DFT results

Formula, Symmetry, System, Method, Result, expt.
trigonal Li2InGa2As, #156, -, DFT (PBEsol), cell length a 4.385 Å; unit-cell parameter c 6.885 Å; density ρ 4.968 g/cm³; mean NN distance 2.695 Å, -
cubic AgReS4, #227, -, DFT (PBE), atomic volume 26.6 Å3/atom, -
C15 YIr2, -, biaxially strained by -1% in the (001) plane, MACE-MPA-0 (machine-learned potential), E_strain 3.134 meV atom⁻¹; mean in-plane stress (negative in compression) -2.797 GPa, -
tetragonal MnFeNi6, #123, biaxially strained by -2.4% in the (001) plane, DFT-LDA, DOS within ~0.2 eV of EF 0.902 states/eV per atom; spin polarization near EF -15.14 %; largest local spin magnetic moment μ_spin 2.853 μ_B, -
tetragonal HgIn2S4, #82, -, DFT (r2SCAN), formation energy per atom -0.60 eV/atom, -
MgZnAl4O8, F-43m, -, DFT (PBEsol), electron effective mass 0.36 mₑ, -
tetragonal La2Ag4MgIn, #123, -, DFT (r2SCAN), formation energy per atom -0.32 eV/atom, -
hexagonal ZnSe, #186, lattice fixed to that of ZnS, DFT (r2SCAN), calculated Eg^dir 2.484 eV, "unstrained ZnSe (wurtzite, P63mc): band gap = 2.8 eV (300 K, direct)"
tetragonal ordered MgSn0.5Si0.5As2, #82, biaxially strained by -3% in the (110) plane, DFT-LDA, E_strain 13.20 meV atom⁻¹; mean in-plane stress (negative in compression) -2.756 GPa, -
cubic GaAs, #225, lattice fixed to that of InAs, PW91, DOS within ~0.2 eV of EF 0.683 states/eV per atom; ⟨vF⟩ 8.482 10⁵ m/s, -
hexagonal Zr4CdSnC2, #187, -, DFT (PBE), calculated energy gap 0.00 eV, -
rock-salt GeC, Fm-3m, +3% biaxial strain in the (001) plane, WC, DOS within ~0.2 eV of EF 0.446 states/eV per atom; ⟨vF⟩ 6.863 10⁵ m/s, -